Ni3Zn3Ge (R-3m) by r²SCAN → Ni 3d projected DOS at the Fermi level (states/eV per Ni atom) 0.52, Zn 3d projected DOS at the Fermi level (states/eV per Zn atom) 0.009, Ge 4s projected DOS at the Fermi level (states/eV per Ge atom) 0.060, Ge 4p projected DOS at the Fermi level (states/eV per Ge atom) 0.44
Ni3Si (Pmmn) by r²SCAN → distance between the nearest nickel and silicon atoms 2.41 angstrom, dNN(Ni–Ni) 2.42 angstrom